Calculated properties

- BaSrPdO3 [Imm2, no. 44]: DFT-r2SCAN largest component of the Pockels tensor 5.87 pm/V, maximum n³r 94.2 pm/V, largest electro-optic n³r normalised to the permittivity along the field 7.00 pm/V
- Ag2SiTe3 [Cc, no. 9]: r²SCAN and r²SCAN+rVV10 largest component of the Pockels tensor 14.4 pm/V, maximum n³r 522 pm/V, largest electro-optic n³r normalised to the permittivity along the field 41.4 pm/V